When a C atom (in C9H21O3Ti; bonded to H, O and 2 C; one of 3 alike) of the adsorbed product of the step O-H* + Ti(OiPr)4 → O-Ti(OiPr)3* + iPrOH on hydroxylated monoclinic HfO2(001), with 7.6 bridging OH per nm² (coverage 0.95 per nm²) is calculated with r2SCAN ΔSCF on r2SCAN+rVV10 geometries (remark: not checked against measurements; the product may have lower forms), the core-level C 1s binding-energy shift (relative to C bonded to H, O and 2 C in gaseous Ti(OiPr)4) is -0.32 eV, the initial-state part of the C 1s shift (relative to C bonded to H, O and 2 C in gaseous Ti(OiPr)4) is 0.61 eV and the final-state (screening) part of the C 1s shift (relative to C bonded to H, O and 2 C in gaseous Ti(OiPr)4) is -0.93 eV.
When N on O's site next to Y on Hf's site in HfZrO4 (Pc) (polar orthorhombic phase, Hf and Zr in alternate (001) planes, charge +2, on the O site with 2 Zr at 2.04 to 2.16 Å and 1 Hf at 2.13 Å, atom: Y with 7 O at 2.14 to 2.98 Å, part of the defect) is calculated with PBEsol ΔSCF on r2SCAN geometries (remark: such values missed their lab check, which had only other elements), the Y 3d core-level binding energy shift relative to substitutional Y on the Hf site in charge state -1 is 0.70 eV.
When an F atom (in F4Mo; bonded to Mo, and to Ta of the surface; one of 2 alike) of reacted MoF6 (split into F4Mo (on Ta) and 2 × F (on Ta)) on bare θ-TaN(0001), ending in Ta (surface coverage 1.12 nm⁻²) is calculated with r2SCAN+rVV10 (remark: the surface is metastable, as it has a lower form; other products may be lower), the F–Mo bond length is 2.05 angstrom, the adsorbate–substrate bond distance d(F–Ta) is 2.05 angstrom and the Δz above the uppermost heavy atom of the adsorbate-free surface is 2.1 angstrom.
When B_{C}–Al_{Si} in 4H-silicon carbide (4H polytype, charge -1, spin 1/2, on the hexagonal site of Si and the quasi-cubic site of C, about Cs symmetry, nucleus: C with 4 Si at 1.88 to 1.90 Å, 2.99 Å from the atom with the most spin) is calculated with DD-PBE0 on HSE06 geometries, the carbon-13 contact hyperfine coupling is 13.6 MHz, the ¹³C anisotropic hyperfine parameter b (A∥ = a + 2b) is 4.02 MHz and the Voronoi spin population of the atom is 0.038 electrons.
When N substituting for O near the a-Al₂O₃/a-InGa₃Zn₂O₈ interface (6.3 Å deep in the a-InGa₃Zn₂O₈ layer measured from interface 1, bonded to 1 Ga, 2 In and 1 Zn) is calculated with r²SCAN (remark: one site in one model; a metastable level in HSE06; the glass itself may hold the carrier; the same calculation in HSE06 missed its lab check), the 0/-1 CTL referenced to the VBM of amorphous InGa₃Zn₂O₈ is 1.31 eV.
We ran r2SCAN+rVV10 on the band of the Rh-O stretch of O bonded to Mo and Rh (2 modes per cell) at the reacting site after the step MoO2Cl2 → MoO2Cl* + Cl* on bare Rh(111) (1.0 nm² cell) (remark: such values missed their lab check in r2SCAN+rVV10; the product may have lower forms) and found that its harmonic wavenumber of the lowest mode in the band is 347 cm^-1 and its harmonic frequency ω of the band's highest-frequency mode is 375 cm^-1.
When V_O–S complex near the a-HfO₂/a-In₂O₃ interface (at a depth of 6.5 Å in amorphous In₂O₃ from interface 1) is calculated with HSE06 (remark: one site in one model; this method missed its lab check), the A_iso(33S) of the atom with the highest spin population, q = +3 is 19.5 MHz.
We ran HSE06 on r2SCAN geometries on an O atom (bonded to 1 In and 3 Zn; 2.74 Å from the defect) at interstitial H (charge -1; as H on metal; nearest metals Zn at 1.6 Å, In at 1.8 Å, Zn at 2.4 Å, Zn at 2.9 Å and Zn at 3.1 Å) in amorphous oxide of In and Zn in the atomic ratio 1:2 (remark: such values missed their lab check; a learned potential made the glass; usually not the lowest form at this charge) and found that its ¹⁷O NMR quadrupolar coupling parameter C_Q is -1.09 MHz.
We ran r2SCAN on HSE06 geometries on Ti_{Hf}–P_{Si} in zircon-type hafnium silicate (charge 0, spin 1/2, about C2v symmetry, nucleus: O with 1 Si at 1.63 Å, 1 Ti at 2.10 Å and 1 Hf at 2.25 Å, 2.1 Å from the atom with the most spin, mean of 2 alike) and found that its ¹⁷O nuclear quadrupole coupling e²Qq/h is -3.07 MHz and its Voronoi spin population of the atom is -0.004 electrons.
When SiGe (F-43m) with S replacing 3.12% of the Si atoms (7.3×10²⁰ cm⁻³) (chemically ordered alloy, ordered neutral dopants, lattice constants fixed at pristine r2SCAN values, dopant site symmetry -43m, SOC neglected) is calculated with HSE06 on r2SCAN geometries (remark: not checked against measurements; another form is close in energy, and other methods may prefer it; its carriers are neither clearly free nor bound), the theoretical bandgap from the top of the filled bands to the bottom of the empty bands in the doped cell, on the sampled k-mesh is 0.173 eV.
When Fᵢ–Hf_{In} in bixbyite indium oxide (charge +1, spin 1/2, on the In site with 6 O at a mean 2.19 Å, about C1 symmetry, nucleus: In with 6 O at 2.11 to 2.34 Å, 2.34 Å from the atom with the most spin) is calculated with r2SCAN on HSE06 geometries (remark: a lower, rearranged state exists), the Voronoi spin population of the atom is -0.003 electrons.
When gaseous InMeI2 (name: diiodo(methyl)indium) is calculated with binary-encounter-Bethe (BEB) theory on G0W0 levels//ωB97X-D3(BJ) (remark: not checked against measurements), the electron energy at which the ionization cross section peaks is 59 eV.
We ran transition-state theory on HSE06-D3(BJ)//r2SCAN+rVV10 on the reaction N-H* + InCp → N-In* + CpH (first ligand exchange) on β-Si₃N₄(0001) with NH₂ at 6.0 × 10¹⁴ cm⁻² and NH at 6.0 × 10¹⁴ cm⁻² (computational cell spanning 1.50 nm^2) (remark: r2SCAN+rVV10 missed its lab check on barriers; the products lie above the transition state) and found that its log10 of the first-order rate constant in s⁻¹ for barrier crossing from the adsorbed state at 300 °C is 2.7 and its log10 of the first-order rate constant in s⁻¹ for barrier crossing from the adsorbed state at 400 °C is 4.1.
When B_{O} in cubic lanthanum oxide (Ia-3) is calculated with r2SCAN with HSE06 band edges, the maximum stable charge state is 5 e.
We ran ωB97M-V/C-PCM//B3LYP-D4 on Si–N bond cleavage in the silicon nitride cluster model Si(OH)₂F-NHSiH₃ by two HF molecules in aqueous solution (associative route in 1 M pre-associated etchant with 3 extra explicit solvent waters) (remark: this method missed its lab check; ωB97M-V's Si-N barriers are far below those from measured etch rates) and found that its maximum Gibbs energy rise from the reactants or any minimum to a later transition state at 25 °C is 45.6 kJ mol⁻¹ and its log₁₀(k_TST/s⁻¹) per bond (25 °C, [preassociated etchant] = 1 M) is 4.8.
We ran PBEsol on the band of the scissor of NH2 bonded to Al and Hf (one mode per cell) at the reacting site after the step N-H* + N-Hf(NH2)3* → (N)2Hf(NH2)2* + NH3 (earlier: HfCl4 binds at N-H and loses Cl as HCl, then NH3 replaces the grafted group's Cl with NH2, releasing HCl (three times)) on AlN(10-10), with one NH2 on each top Al and one H on each top N (0.9 nm² cell) (remark: not checked against measurements; the product may have lower forms; rough, from few k-points) and found that its total in-plane IR intensity per cell (both components added) is 1.6 km/mol.
We ran r2SCAN-D4//ωB97X-D3(BJ) on the gas-phase oxidative addition Ir(CH2CHCH2)(CO)2 + CH3CH2I → Ir(CH2CHCH2)(C2H5)I(CO)2 (remark: the same calculation in ωB97M-V missed its lab check on activation energies; backside and radical paths weren't searched) and found that its activation enthalpy at 298 K relative to the separated reactants on the singlet surface is 122.9 kJ mol⁻¹.
When a Zn atom (bonded to 4 O; 3.56 Å from the defect) at an O vacancy (charge 0; the missing O was bonded to 2 In and 1 Zn; nearest metals Zn at 1.2 Å, In at 1.9 Å, In at 2.1 Å, Zn at 3.2 Å and Zn at 3.4 Å) in amorphous oxide of In and Zn in the atomic ratio 1:3 is calculated with r²SCAN (remark: such values missed their lab check; a learned potential made the glass), the ⁶⁷Zn quadrupole coupling C_Q (eQV_zz/h) is 12.9 MHz and the ηQ is 0.45.
We ran HSE06 on r2SCAN geometries on an O atom (bonded to 3 Ga; 3.94 Å from the defect) at interstitial H (charge -1; as a hydroxyl; nearest metals Ga at 2.4 Å, Ga at 2.5 Å, Ga at 2.8 Å, Ga at 3.0 Å and Ga at 3.2 Å) in amorphous oxide of Ga and Zn in the atomic ratio 5:1 (remark: such values missed their lab check; a learned potential made the glass; metals trap two of the electrons; includes a lasting rearrangement of the glass) and found that its ¹⁷O NMR quadrupolar coupling parameter C_Q is 3.77 MHz.
We ran r2SCAN+rVV10//rev-vdW-DF2 on HCOOH* → HCOO* + H* on Ru(0001) precovered with 2.9 CH₂CHCH₂/nm² (periodic surface cell of 1.02 square nanometres) (remark: the same calculation in rev-vdW-DF2 missed its lab check on clean surfaces' barriers) and found that its barrier height from the adsorbed reactant to the transition state is 0.11 eV, its reverse activation barrier from the separately adsorbed products is 1.57 eV and its change in transition-state energy from the clean surface, with both energies relative to the gas is -0.16 eV.
We ran rev-vdW-DF2 on N–O bond scission of NO* to N* + O* over Pt(111) (remark: this method missed its lab check) and found that its barrier height from the adsorbed reactant to the transition state is 2.10 eV.
We ran r2SCAN on r2SCAN+rVV10 geometries on a Ru atom (bonded to 7 C) of intact adsorbed tricarbonyl(1,3-cyclohexadiene)ruthenium on hydroxylated monoclinic ZrO2(-111), with 4.5 bridging OH per nm² (coverage 0.75 per nm²) and found that its ground-state Bader charge of Ru is 0.72 e, its Q_Bader of Ru (final state, incl. core-hole charge) is 0.34 e and its change in adsorbate Bader electron population from the ground state to the core-hole state (overestimates electron transfer) is 0.08.
When atomic Pt on a single SnS₂ sheet (1T polytype, isolated adatom) is calculated with r2SCAN+rVV10, the nearest-neighbour distance to S at the saddle point for the most facile hop is 2.30 angstrom, the height above the topmost atom of the clean surface at the saddle point of the lowest-barrier hop is 1.00 angstrom, the Bader charge at the transition state of the lowest-barrier hop is 0.05 e and the size of the adatom's Hirshfeld spin moment at the activated state of the easiest hop is 0.00 Bohr magnetons.
We ran PBE0-D3(BJ)/SMD//B3LYP-D4 on the HCl + Al(OH)₂(PH₂)(H₂O) reaction yielding PH₃ + AlCl(OH)₂(H₂O) in water (un-ionized molecules at 1 M in pure water, without explicit solvation) (remark: checked against only a few measurements) and found that its free energy of reaction ΔGr (T = 25 °C) is -122.4 kJ mol⁻¹.
When gaseous VCl3(NHtBu) (name: (tert-butylamido)trichlorovanadium) is calculated with binary-encounter-Bethe (BEB) theory on Hartree-Fock orbitals with an ωB97M-V threshold (remark: not checked against measurements; its ionization threshold is unsure), the maximum of the total ionization cross section σ_ion(E) for electron collisions is 23.4 Å² and the electron energy at which the ionization cross section peaks is 77 eV.
We ran rev-vdW-DF2//r2SCAN+rVV10 on the etch step HCl(g) → Cl (on 3 Au) + H (on 1 Au) (HCl breaking its H-Cl bond) on bare Au(111) surface (in-plane supercell area: 1.16 nm2) (remark: not checked against measurements) and found that its reactant adsorption energy before reaction (negative means binding) is -0.18 eV and its reaction energy referenced to the separated reactants is 0.14 eV.
We ran PBEsol on HSE06 geometries on v_{As}–Zn_{Ga} in gallium arsenide (GaAs) (charge +1, spin 1/2, about Cs symmetry, nucleus: As with 4 Ga at 2.45 to 2.46 Å, 6.19 Å from the atom with the most spin) (remark: this charge is never the stable one; the isotropic part lacks core polarization; in a test radical the isotropic part was over 25% off the all-electron value) and found that its ⁷⁵As isotropic hyperfine coupling constant a_iso is 27.1 MHz and its axial component T of the As-75 hyperfine tensor (A∥ = a_iso + 2T) is 4.31 MHz.
When gaseous RhCl3F3 is calculated with PBE0-D3(BJ)//ωB97X-D3(BJ) (remark: the doublet is spin-contaminated, so the true gap may be twice this; a ground state's spin is unsure; a species has a lower, rearranged form), the energy of the doublet relative to the quartet is -1.6 kJ mol⁻¹.
When aqueous [Cu(NH3)4(H2O)]³⁺ (square pyramidal, singlet) is calculated with ωB97M-V/SMD//B3LYP-D4 with 12 explicit outer waters, the total IAO charge on the outer water molecules is 0.57 e.
We ran RPBE on r2SCAN geometries on Ti_{Si} in dinickel silicide (Ni₂Si) (Pnma) (remark: not checked against measurements) and found that its solution energy of Ti relative to bulk Ti and bulk Si is 0.52 eV.
We ran HSE06 on r2SCAN geometries on an O atom (neighbours Ga at 1.92 Å (which has 4 O), Zn at 1.95 Å (4 O), Ga at 2.00 Å (5 O), Ga at 2.01 Å (4 O); 2.87 Å from the defect) at an O vacancy (charge 0; the missing O was bonded to 2 Ga; nearest metals Ga at 1.7 Å, Ga at 1.7 Å, Zn at 2.7 Å, Ga at 2.9 Å and Zn at 3.1 Å) in In-Ga-Zn oxide (amorphous, 1:4:1 metal atomic ratio) (remark: such values missed their lab check; a learned potential made the glass) and found that its ¹⁷O NMR quadrupolar coupling parameter C_Q is -2.05 MHz and its ηQ is 0.26.
We ran HSE06 on r2SCAN geometries on the boron recoil atom in boron nitride (BN) (hexagonal BN structure, atom with 3 N neighbours, 192 atoms at 0 K, lattice from r2SCAN+rVV10, recoil direction [0.82 0.18 -1 0.92] (69° from a bond), passing 0.7 Å from the B atom 4.3 Å along the path, one run with a 35.7 eV recoil) (remark: not checked against measurements) and found that its excess potential energy ΔE_pot over the pristine lattice at the trajectory's highest-energy snapshot is 29.08 eV.